DFT results

When manganese replacing molybdenum (next to 4 Mo and 4 Nb) in Mo4 Nb2 W1 in No. 160 (1 out of 16) is calculated with DFT-r2SCAN (remark: doubtful: a missing or small moment may come from starting with too little spin, or none), the substitution energy is 0.90 eV. When zirconium replacing hafnium (site 1 of 3) in Hf5 Rh4 Zn1 in No. 123 (1 out of 20) is calculated with DFT-PBEsol, the substitution energy is 0.15 eV. We ran DFT-PBEsol on a substitutional cobalt dopant in α-tin (1 out of 32) and found that its substitution energy is 1.87 eV. When hafnium replacing niobium (next to 13 Nb and 1 Pd) in Nb2 Pd1 in No. 129 (1 out of 16) is calculated with rev-vdW-DF2 (remark: doubtful: it includes the strain energy of another functional's geometry), the substitution energy is 0.24 eV. When zinc replacing aluminum in Al2 Cu5 Ni1 in No. 70 (1 out of 8) is calculated with DFT-PBEsol, the substitution energy is 0.68 eV. We ran DFT-r2SCAN on tantalum replacing niobium (site 2 of 2) in Hf1 Mo3 N6 Nb2 in No. 149 (1 out of 6) and found that its substitution energy is 0.10 eV. We ran DFT-PBEsol on sulfur replacing selenium (site 2 of 10) in a sheet of Hf3 Se10 Ti1 Zr1 (1 out of 20) (remark: doubtful: it relaxed to a cell whose proportions differ from the given one's by over 8%) and found that its substitution energy is -0.43 eV. We ran SevenNet-l3i5+D3(BJ) (machine-learned potential) on gold replacing cadmium (next to 2 S and 2 Se) in Cd3 S3 Se1 Zn1 in No. 38 (1 out of 12) and found that its substitution energy is 1.70 eV. When Co substituting for Ni (next to 11 Ni and 1 Ta) in TaNi8 in I4/mmm (1 in 24) is calculated with PET-OMat-S (machine-learned potential), the substitution energy is 0.23 eV. When zinc replacing platinum (site 1 of 7) in Al5 Pt11 in No. 10 (1 out of 22) is calculated with DFT-HSE06 (remark: doubtful: it includes the strain energy of another functional's geometry), the substitution energy is -0.69 eV. We ran DFT-PBEsol on nickel replacing zinc in ordered Mg₀.₆₂₅Zn₀.₃₇₅ in No. 193 (1 out of 12) and found that its substitution energy is -0.09 eV. When nickel replacing aluminum (12-fold site) in Al4 Np1 in No. 15 (1 out of 24) is calculated with MACE-MPA-0 (machine-learned potential) (remark: not the ground state), the substitution energy is 0.42 eV.